DFT results

| Crystal | Case | Functional | Remark | Segregation energy from the film's middle (negative if favorable) [eV per N] |
|---|---|---|---|---|
| (0001) slab in vacuum with 7 cation layers cleaved from bulk wurtzite ZnO (space group P6_3mc) | 2×2 cell, with 2 × (OH⁻ added on the positive face and H⁺ added on the negative face), doped with 2 N for O and 1 O vacancy per 36 Å² cell, dopants in the outermost cation layer at the polarization's negative face | LDA on r2SCAN+rVV10 geometries | the same calculation in r2SCAN+rVV10 missed its lab check; unsure, as the film's gap is nearly or fully closed in r2SCAN+rVV10 with the dopants in the middle | -1.288 |
| freestanding HfO₂ membrane with (1̄11) faces and 6 cation layers, derived from the monoclinic P21/c polymorph | with 2 H2O taken up on each face, doped with 2 N for O and 1 O vacancy per 44 Å² cell, dopants in the second cation layer | r2SCAN+rVV10 | this method missed its lab check | -0.038 |